Computed values

Ca4Bi4O8ICl3 in Cm, monoclinic by PBEsol => mean atomic volume 19.3 Å³ per atom
CuSiO3 in Pmma, orthorhombic by evGW@r2SCAN (remark: not the ground state) => computed ε(lowest unoccupied) − ε(highest occupied) 6.386 eV